At the r2SCAN meta-GGA level, ScTlSnBr$_6$ (P312) shows a lattice constant a of 7.358 Å, a lattice constant c of 6.978 Å, a density of 4.301 g/cm³, a mean distance to the nearest neighbour of 2.772 Å, a shortest distance from Sc to its first shell of neighbours of 2.666 Å and a longest distance from Sc to its first shell of neighbours of 2.666 Å.

According to DFT-LDA, V$_3$Al (Pm-3n) (uniaxial [110] strain of +1.5%, laterally clamped) has a density of states within about 0.2 eV of the Fermi level of 1.829 states/eV per atom and a largest spin moment on one atom of 0.000 μB.

According to r2SCAN+rVV10, TiReSSe3 (P3m1) has a net magnetic moment of 0.15 μB per atom.

At the r2SCAN meta-GGA level, rocksalt HfN ([001], [110] shear strain component = +5.4%) shows a density of states within about 0.2 eV of the Fermi level of 0.285 states/eV per atom, a mean Fermi velocity of 11.21 10⁵ m/s, an energy relative to the unstrained cell of 13.73 meV/atom and a shear stress of 7.029 GPa.

According to PBE0, CsRbCaH$_4$ (I4mm) has a computed band gap of 4.96 eV.

At the r2SCAN+D3(BJ)-ATM level, ordered BaS$_{0.25}$Se$_{0.75}$ (Pmmm) shows a hole mass (harmonic mean over directions) of 0.548 m_e.

According to HSE06 hybrid DFT, BaYAgSe$_3$ (Cmcm) has a computed band gap of 2.11 eV.

At the SevenNet-0 (machine-learned potential) level, Sn$_3$Ge$_4$C (P3m1) (remark: doubtful: it relaxed to a cell whose proportions differ from the given one's by over 8%; without LO-TO splitting) shows a highest zone-center phonon frequency of 491 cm⁻¹.

According to HSE06 hybrid DFT, SrMgTl$_2$Cl$_6$ (R-3) has an elastic constant C33 of 32.81 GPa, an elastic constant C44 of 9.56 GPa, a Poisson's ratio (Hill average) of 0.340, a longitudinal speed of sound in a polycrystal of 2.946 km/s, a transverse speed of sound in a polycrystal of 1.451 km/s and an elastic Debye temperature of 157.1 K.

At the r2SCAN meta-GGA level, La2InFeO6 (R-3) (remark: not the ground state) shows a net magnetic moment of 0.50 μB per atom.

At the DFT (PBEsol) level, SrSn3Se4 (Pm-3m) shows an elastic Debye temperature of 238.4 K.

According to DFT (PBEsol), TaRhAl (Imma) (in the TaCuAl lattice) has a lowest optical phonon at the zone centre (negative if imaginary) of -60.47 cm⁻¹.

According to r2SCAN+rVV10+SOC, Ga$_2$AlB$_2$P$_5$ (R3m) has a formation energy of -0.31 eV per atom.

According to SCAN+rVV10, AlBNP (Pmc2$_1$) ((100) in-plane biaxial strain of -1.5%) has an energy relative to the unstrained cell of 6.486 meV/atom and a mean in-plane stress, positive in tension of -5.924 GPa.

According to r2SCAN+SOC, NiIr$_3$ (Pm-3m) has a largest spin moment on one atom of 0.826 μB and a largest orbital moment on one atom, in size of 0.079 μB.

At the HSE06 hybrid DFT level, CuIn2SnBi (P3m1) shows a density of states within about 0.2 eV of the Fermi level of 0.433 states/eV per atom.